{"formula": "SiCl₃(ads) on Ru(0001)", "xc": "rev-vdW-DF2", "remark": "this method missed its lab check", "formation energy referenced to gas-phase HCl, SiH₄ and H₂ [eV]": -4.46}
{"formula": "RhO(CH₂CHCHCH₂)(ads) on Rh(111)", "xc": "r2SCAN+rVV10//rev-vdW-DF2", "remark": "the same calculation in rev-vdW-DF2 missed its lab check; the slab's lower magnetic state isn't used", "formation energy relative to Rh(s), CH₄(g), H₂O(g) and H₂(g) [eV]": 4.46}
{"formula": "N_O in amorphous In-Ga oxide (In:Ga = 3:1)", "case": "O site initially coordinated by four In (2.15, 2.16, 2.17, 2.21 Å), Fermi level at the CBM, chemical potentials from ½N₂ and ½O₂", "xc": "HISS", "remark": "a learned potential made the glass; not checked against measurements, and a related check on crystals missed; one site in one model; includes a lasting rearrangement of the glass", "energy of formation for charge state +1 [eV]": 6.85}
{"formula": "Al(CH3CH(CH2)CH3)(acac) adsorbed on Al-terminated θ-CuAl2(001)", "case": "acac: acetylacetonate", "xc": "optB88-vdW//rev-vdW-DF2", "remark": "the same calculation in rev-vdW-DF2 missed its lab check", "formation energy relative to Al(s), CH₄(g), H₂O(g) and H₂(g) [eV]": 3.66}